{"formula": "CdS", "sg": "P4_2/mnm, no. 136", "case": "-2.4% uniaxial strain along [110]", "xc": "r2SCAN+D4", "calculated bandgap energy [eV]": 1.68, "experiment": "unstrained CdS (wurtzite, P63mc): band gap = 2.41 eV (300 K)"}
{"formula": "ZrCa6Se8", "sg": "Fm-3m, no. 225", "case": "-2.4% biaxial strain in the (111) plane", "xc": "HISS", "calculated bandgap energy [eV]": 2.77}
{"formula": "1T-TiS2", "case": "+1% uniaxial strain along [11-20]", "xc": "r2SCAN+D3(BJ)", "remark": "doubtful", "lowest optical phonon frequency at Γ (imaginary shown as negative) [cm-1]": 134.4}
{"formula": "TiVMoCo", "sg": "Imm2", "xc": "HSE", "average DOS within approximately ±0.4 eV of the Fermi level [states/eV per atom]": 0.397}
{"formula": "stannite CdAg2GeSe4", "sg": "I-42m, no. 121", "xc": "r²SCAN", "crystallographic density D_x [g cm⁻³]": 5.625, "average nearest-neighbor distance ⟨d_NN⟩ [Å]": 2.486, "a-axis lattice constant [Å]": 5.892, "length of lattice vector c [Å]": 12.19, "avg. distance from Se to its 4 NNs [Å]": 2.586}
{"formula": "Y4N2S2Se", "sg": "C2/m, no. 12", "xc": "PET-OMat-S (machine-learned potential)", "K_0 [GPa]": 75}
{"formula": "NbTaTi2N4", "sg": "I4/mmm, no. 139", "xc": "r²SCAN", "average DOS within approximately ±0.2 eV of the Fermi level [states/eV per atom]": 0.435}
{"formula": "Hf2Mg3", "sg": "R-3m, no. 166", "xc": "HSE", "K_0 [GPa]": 59}